Simulation summary

Q: What does DFT-r2SCAN give for an O atom (bonded to 2 In and 2 Zn; 3.12 Å from the defect) at an O vacancy holding one H (charge -1; as H on metal; the missing O was bonded to 2 Ga and 1 Zn; nearest metals Ga at 1.9 Å, Zn at 2.5 Å, Ga at 2.9 Å, Ga at 3.1 Å and In at 3.6 Å) in amorphous InGaZnO4 (remark: not checked against measurements; a learned potential made the glass; metals trap two of the electrons, and in HSE06 such forms are almost never as stable as charge +1; includes a lasting rearrangement of the glass; without the cell's charged background, about 0.2 eV higher per unit of positive charge; with the core hole its sign may differ)?
A: The initial-state O 1s core-level binding energy shift relative to the O average in the defect-free film is -0.53 eV and the initial-state contribution to the O 1s binding energy shift, referenced to the same atom with no defect present is 0.18 eV.